{"formula": "AlLuO3", "sg": "C2/m", "xc": "GGA-PBE", "mean distance from the Al site to its 6 nearest neighbours [Å]": 2.188}
{"formula": "Y6InAlN8", "sg": "C2/m", "xc": "LDA", "mean distance from the Al site to its 6 nearest neighbours [Å]": 2.219}
{"formula": "YSc3AlN5", "sg": "Cm", "xc": "GGA-PBEsol", "mean distance from the Al site to its 6 nearest neighbours [Å]": 2.177}
{"formula": "Zr2WAlN4", "sg": "Cm", "xc": "r²SCAN", "mean distance from the Al site to its 6 nearest neighbours [Å]": 2.132}